According to r2SCAN+rVV10, the (210) surface of antipolar orthorhombic (Pbca) Hf0.5Zr0.5O2 (long axis a, water at μ = -1.0 eV w.r.t. the isolated H2O energy at 0 K, minimum-energy termination found) (remark: this method missed its lab check) has a surface energy of 1.02 J/m².